DFT (r2SCAN) predicts that a Zn atom (bonded to 4 O at 1.88 to 2.23 Å) in non-crystalline InGaZnO4 formed by cooling at 3 kelvin per picosecond (quenched structure 8, no defects) (remark: such values missed their lab check; a learned potential made the glass) has a nuclear quadrupole coupling constant C_Q of ⁶⁷Zn of 30.9 MHz and an EFG asymmetry parameter η of 0.67.
DFT (r2SCAN) gives an O atom (bonded to 1 In, 1 Ga and 2 Zn; 3.41 Å from the defect) at an O vacancy holding one H (charge +1; as H on metal; the missing O was bonded to 2 In and 2 Zn; nearest metals Zn at 2.0 Å, In at 2.2 Å, Zn at 2.2 Å, In at 2.3 Å and Ga at 3.7 Å) in non-crystalline In–Ga–Zn oxide with [In]:[Ga]:[Zn] = 5:1:6 (remark: such values missed their lab check; a learned potential made the glass) a ¹⁷O quadrupolar coupling constant C_Q of 0.95 MHz and an EFG asymmetry parameter η of 0.74.
r2SCAN+rVV10//rev-vdW-DF2 gives the reaction Al(EtCp)I2* → AlI2* + (EtCp)* on Al/Co-terminated CoAl(110) (remark: the same calculation in rev-vdW-DF2 missed its lab check; the energy of spin polarization is rev-vdW-DF2's; the program warned about an electronic state; the barrier may be far too high, as the path may not begin at the reactant's lowest pose; the slab's lower magnetic state isn't used) a TS energy vs. gas-phase reactant of -2.94 eV.
transition-state theory on r2SCAN+rVV10 gives the reaction [C4H9S]* + Mo(PhEt)2 → [C4H9S]Mo(PhEt)* + PhEt (Mo(PhEt)2 = bis(ethylbenzene)molybdenum) at a full inhibitor layer of butanethiol (bound by BuSH → C4H9S* + ½ H2; 5.6 per nm²), less one molecule per cell, on bare TiN(100) (1.78 nm² cell, gas at 10 Pa) (remark: not checked against measurements; a product has no bond to the surface, and might desorb; a structure isn't fully relaxed; from a constrained structure, not a true saddle; its electronic state is in doubt; the reference layer relaxed to a lower form; with estimated vibrations) a log10 of net reaction events per site per second at 150 °C, disregarding competing reactions of -33.8, a log10 of net reaction events per site per second at 250 °C, disregarding competing reactions of -27.7 and a log10 of net reaction events per site per second at 350 °C, disregarding competing reactions of -23.5.
hybrid DFT (HSE06) predicts that hydrogen interstitial near the interface between monoclinic ZrO2(001) and amorphous SiO2 (in monoclinic ZrO2, 4.7 Å from interface 1, bonded to 1 O in the +1 charge state and to 3 Zr in the -1 charge state) (remark: one site in one model; this method missed its lab check; includes rebonding) has a total mass-weighted displacement, +1/-1 of 5.3 amu^½ Å.
ωB97M-V/SMD//B3LYP-D4 gives the Si-O hydrolysis step in acidic wet etching of SiO2 (modeled by the Si(OSiH3)3-OH cluster) with aqueous H3O⁺ (extra explicit waters: 3, etchant: 1 M, mechanism: associative) (remark: this method missed its lab check; probably too high, as the hydronium must stay beside the bond) a ΔG‡ at 25 °C (maximum rise in G from the reactants or any prior minimum) of 77.3 kJ/mol, a log10 of the Eyring rate constant per bond (s⁻¹) at 25 °C and 1 M etchant of -0.8 and a decimal logarithm of the second-order Eyring rate coefficient per bond in dm³ mol⁻¹ s⁻¹ at 25 °C and infinite dilution of -0.8.
optB88-vdW//rev-vdW-DF2 predicts that CH3C(CH3)(O)N(ads) → CH3C(CH3)O(ads) + N(ads) on the Cu(111) surface (remark: not checked against measurements) has an energy of reaction with all species adsorbed separately of 0.72 eV.
PBEsol on r2SCAN+rVV10 geometries gives a vacuum-separated HfO2 (100) slab containing 6 cation layers and constructed from the monoclinic structure (space group P21/c) (each surface carrying 1 added HF per 27 Å²) (remark: not checked against measurements) a surface energy (mean of both faces, relative to the crystal and free HF at 0 K) of 0.48 J/m^2, an energy above the monoclinic bulk (space group P21/c), with HF referenced to the free molecule at 0 K of 135.6 meV per cation and an energy of adsorption on the initially bare film, per HF (negative when energetically favoured) of -2.268 eV.
ωB97M-V//ωB97X-D3(BJ) predicts that the reactant complex of the gas-phase abstraction Ir(EtCp)(cod) + H → Ir(cyclo[C(CHCH3)CHCHCHCH])(cod) + H2 (doublet; cod: 1,5-cyclooctadiene) (remark: not checked against measurements) has an enthalpy relative to the separated reactants at 298 K of 0.9 kJ/mol.
DFT-PBEsol gives amorphous solid Ta54Al36C10 (generated by melt quenching) (remark: a learned potential made the glass) a volumetric mass density of 11.4 g cm⁻³.
DFT (r2SCAN) predicts that Li diffusion by exchange with a vacancy in orthorhombic Si2Ti (Fddd) (substitutional on the Si site, paired with V_Si, lattice parameters a < b < c) (remark: not checked against measurements; activation energies built on it missed their lab check) has an activation energy for migration in three dimensions of 1.13 eV and an E_saddle,max (solute hops) − E_min (solute–vacancy pair) of 0.14 eV.
r2SCAN+SOC gives orthorhombic MoPt2 (Immm) (r2SCAN-relaxed structure, a < b < c) (remark: the lattice has imaginary phonons at 295 K in one or more functionals) a ballistic-limit conductance per cross-sectional area, current crossing the (111) plane of 1.01 ×10¹⁵ S/m².
RPBE gives interstitial F at the coincidence interface of NiAl(110) with Si-terminated 3C-SiC(111) (one solute atom per 1.16 nm², matched at 10:14 surface cells, rotated by 10.9°, SiC strained by 1.4% and -0.6%) (remark: the same calculation in r2SCAN missed its lab check; an idealized interface, with no sites tried inside the SiC; includes a transfer of charge that parted faces wouldn't have) an effect of solute on work of separation, per solute atom, Rice-Wang (positive = cohesion-enhancing, negative = embrittling), SiC-side fracture surface carrying the solute of -3.00 eV.
ωB97M-V//r2SCAN+rVV10 gives the etch step (*O)(*Si)(*SiH)SiH + H2O2(g) → (*O)(*SiH)SiH(OH) + *Si(OH) (H2O2 breaking the Si-Si back bond; O inserted in one of its back bonds) on Si(100)-(2×1):H with one H on each dimer atom (lateral cell area of 1.18 nm²) (remark: not checked against measurements) a reaction energy with the separated reactants as the zero of energy of -5.11 eV.
rev-vdW-DF2//r2SCAN+rVV10 gives the etch reaction 1/2 Al2O3(s) + 3 HCl(g) + 2 CO(g) → AlCl3(CO)2(g) + 1.5 H2O(g) of bulk Al2O3 crystal (R-3c) (remark: only r2SCAN+rVV10 has a lab check's verdict; the last uptake includes an O atom's return to its site) a total reaction energy per atom removed of 0.51 eV.
PBE0-D3(BJ)//ωB97X-D3(BJ) predicts that the reaction GeCl(OH)(g) + e⁻ → GeCl⁻(g) + OH(g) (remark: not checked against measurements) has a 0 K thermochemical limit for the reaction of 3.01 eV.
HSE06 (relaxed in HSE06) gives O2 as a molecular interstitial in an amorphous oxide with cation composition In:Ga = 3:1 (site bordering a void, geometry at charge 0: spin-triplet O2, both O atoms without metal bonds) (remark: a learned potential made the glass; not checked against measurements, and a related check on crystals missed; one site in one model) a (1-/2-) CTL below the CBM of 0.34 eV.
r2SCAN+rVV10 predicts that the reaction Ru(EtCp)2 → C14H17Ru* + H* (by C-H scission, and then H2O leaves to the gas; Ru(EtCp)2 = bis(ethylcyclopentadienyl)ruthenium) at a full inhibitor layer of acetylacetone (enol) (bound by Hacac + OH* → C5H7O2* + H2O; 2.8 per nm²), less one molecule per cell, on native oxide of Co metal (wurtzite CoO(0001) model, 5.7 bridging OH groups per nm²) (lateral cell area: 1.40 nm²) (remark: an unconfirmed saddle) has a Bader charge of the reacting Co atom at the transition state of 1.23 e, a Bader charge of the reacting O atom at the transition state of -1.21 e, a Bader charge of the reacting C atom at the transition state of -0.46 e and a Bader charge of the reacting H atom at the transition state of 0.48 e.
r2SCAN+rVV10 gives NH3 adsorbed on a full inhibitor layer of acetylacetone (enol) (bound by Hacac → C5H7O2* + ½ H2; 2.5 per nm²) on clean Ru(0001) (lateral cell area: 1.57 nm²) (remark: this method missed its lab check on layers' densities and losses) an adsorption energy of the intact molecule, negative when bound of -0.83 eV.
a mean-field microkinetic model on rev-vdW-DF2 (worse than guessing on published processes) gives iridium thermal ALD on the Ir(111) surface by alternating IrH(PF3)4 and O3 pulses (doses: 10 Pa for 2 s then 100 Pa for 10 s, with 5 s purges) (remark: this model missed its lab check; saturation is unsure, as dense layers rebuild the surface; rests on which adsorbates are assumed to crowd each other; the film may be impure; near this end, etching may be this functional's error) a highest temperature of the ALD window, scanned from 50 to 400 °C of 375 °C.
hybrid DFT (HSE06) predicts that the Σ99 (557)[1-10] symmetric tilt grain boundary in diamond-cubic Ge (remark: not checked against measurements; a lower structure may exist; may not be converged; may depend on the cell's size) has a separation energy of 1.98 J/m^2.
r2SCAN+rVV10 predicts that the F-terminated α-cristobalite SiO2(101) surface (4.9 F/nm²) after replacement of 1.2 O atoms per nm² with 2 F each (lateral cell area of 1.63 nm²) (remark: from a provisional projection) has an ICOHP(F-Si), mean for added F bonded to 1 Si of -9.10 eV and a mean fluorine–silicon bond order (ICOBI) for added fluorine bound to 1 Si of 0.67.
r2SCAN+rVV10 gives SrTiO3 (perovskite) (Cc-symmetry film with +1% equibiaxial strain in the (111) plane) (remark: not checked against measurements) a mean strontium–ligand distance of 2.753 Å, a minimum first-shell bond length R_min of Sr of 2.625 Å, an ECoN(Sr) of 11.6, a maximum strontium offset with respect to its site in the ideal structure of 0.07 Å, a mean titanium–ligand distance of 1.952 Å and a minimum first-shell bond length R_min of Ti of 1.896 Å.
rev-vdW-DF2//r2SCAN+rVV10 gives adsorbed SiCl4 on an unsupported MoSe2 monolayer (not dissociated, surface concentration 0.66E14 cm-2) (remark: not checked against measurements) an adsorption energy (negative if bound) of -0.35 eV.